First-principles data

With PBEsol on HSE06 geometries, we obtain for Co substituting for La (CoLa) in hexagonal lanthanum sesquioxide (P-3m1) (charge -2, spin 1, about C1 symmetry, nucleus: La with 7 O at 2.37 to 2.71 Å and 1 Co at 3.10 Å, 3.1 Å from the atom with the most spin) (remark: hardly checked against measurements for such a metal; the isotropic part lacks core polarization) a ¹³⁹La isotropic hyperfine coupling constant of -3.40 MHz and a ¹³⁹La dipolar hyperfine term A_dip (A∥ = A_iso + 2A_dip) of -0.52 MHz. Calculations on a complex of La substituting for Zr and Ta substituting for Zr (LaZr–TaZr) in monoclinic zirconium(IV) oxide (charge +1, spin 1/2, about C1 symmetry, nucleus: La with 7 O at 2.24 to 2.46 Å, part of the defect, 4.42 Å from the atom with the most spin) with r2SCAN on HSE06 geometries (remark: hardly checked against measurements for such a metal; a lower, rearranged state exists; the isotropic part lacks core polarization) yield a ¹³⁹La isotropic hyperfine coupling constant of 95.1 MHz and a ¹³⁹La dipolar hyperfine term A_dip (A∥ = A_iso + 2A_dip) of 31.8 MHz. Calculations on F on O's site next to La on Zr's site in HfZrO4 (Pc) (polar orthorhombic phase, Hf and Zr in alternate (001) planes, charge -1, spin 1/2, on the O site with 1 Hf and 2 Zr at a mean 2.11 Å, about C1 symmetry, nucleus: La with 7 O at 2.21 to 2.91 Å and 1 F at 2.45 Å, part of the defect, 4.02 Å from the atom with the most spin) with DD-PBE0 on HSE06 geometries (remark: hardly checked against measurements for such a metal; this charge is never the stable one; the isotropic part lacks core polarization) yield a ¹³⁹La isotropic hyperfine coupling constant of -1.01 MHz and a ¹³⁹La dipolar hyperfine term A_dip (A∥ = A_iso + 2A_dip) of 0.16 MHz.